First-principles data

[HSE06 hybrid DFT] AlBi₄In₄P [I4̄m2]: near-Fermi-level density of states (DOS, window half-width ≈ 0.2 eV) = 0.035 states/eV per atom
[HSE12s] AlIn₅ [C2/m], on the lattice of In5Sn: near-Fermi-level density of states (DOS, window half-width ≈ 0.2 eV) = 0.455 states/eV per atom
[rVV10] MoO₆SiSn₂ [R3]: near-Fermi-level density of states (DOS, window half-width ≈ 0.2 eV) = 0.438 states/eV per atom, spin polarisation in the vicinity of the Fermi level = 100 %, shear modulus (VRH average) = 17.59 GPa, polycrystalline Young's modulus (Hill) = 46.82 GPa, elastic tensor component C11 = 140.8 GPa, elastic tensor component C12 = 100.2 GPa
[BEEF-vdW] AgMgZr₄ [P4/mmm]: near-Fermi-level density of states (DOS, window half-width ≈ 0.2 eV) = 1.020 states/eV per atom
[DFT (PBEsol)] NbRu2Ge [Fm-3m], on the lattice of HfRu2Ge: near-Fermi-level density of states (DOS, window half-width ≈ 0.2 eV) = 1.481 states/eV per atom, Fermi velocity averaged over the Fermi surface = 1.858 10⁵ m/s, Drude plasma energy ħω_p averaged over directions = 3.592 eV, product of resistivity and electron mean free path, averaged over directions = 9.907 10⁻¹⁶ Ω m²
[DFT-LDA] Al₂CuGaLa [Imm2], on the lattice of LaPdGaAl2: near-Fermi-level density of states (DOS, window half-width ≈ 0.2 eV) = 0.316 states/eV per atom
[LDA (VWN)] GaY₃ [P4/mmm]: near-Fermi-level density of states (DOS, window half-width ≈ 0.2 eV) = 1.175 states/eV per atom, Fermi velocity averaged over the Fermi surface = 2.443 10⁵ m/s
[HSE06 hybrid DFT] Hf₅Hg [P4/mmm]: near-Fermi-level density of states (DOS, window half-width ≈ 0.2 eV) = 0.853 states/eV per atom, shear modulus (VRH average) = 59.15 GPa, polycrystalline Young's modulus (Hill) = 150.8 GPa, elastic tensor component C11 = 201.8 GPa, elastic tensor component C12 = 32.21 GPa, elastic tensor component C13 = 96.30 GPa
[PBEsol+SOC] CGa₂Mn₂Y [P4/mmm], -3% uniaxial strain along [100]: near-Fermi-level density of states (DOS, window half-width ≈ 0.2 eV) = 0.603 states/eV per atom, maximum spin magnetic moment on a single atom = 1.580 μB, largest magnitude of the atomic orbital moment μ_L = 0.017 μB
[MS-PBEl] AsBPSb [Pmm2]: near-Fermi-level density of states (DOS, window half-width ≈ 0.2 eV) = 0.180 states/eV per atom, Fermi velocity averaged over the Fermi surface = 8.642 10⁵ m/s
[vdW-DF2] AlTiW [I4mm]: near-Fermi-level density of states (DOS, window half-width ≈ 0.2 eV) = 1.137 states/eV per atom, Fermi velocity averaged over the Fermi surface = 2.165 10⁵ m/s
[WC] BNbNi [P6̄2m] (remark: doubtful: the average over energy may be far from the value at the Fermi level itself, and can even change the other way): near-Fermi-level density of states (DOS, window half-width ≈ 0.2 eV) = 0.455 states/eV per atom